formula & space group & system & method & remark & result \\
\hline
C40 HfSn$_2$(11-21) surface & - & - & RPBE & on (11−21), with the saddle 0.06 eV below the gas & RPBE activation energy for H$_2$O dissociation from the gas phase 0.00 eV \\
Mg7In2 & C2/m & (11-3) surface & RPBE & on (11−3), O next to Mg, H to In & RPBE activation energy for H$_2$O dissociation from the gas phase 0.35 eV; RPBE energy barrier for H$_2$O dissociation from the molecularly adsorbed state 0.65 eV; DFT-RPBE transition state energy for dissociative chemisorption of H$_2$O 0.35 eV \\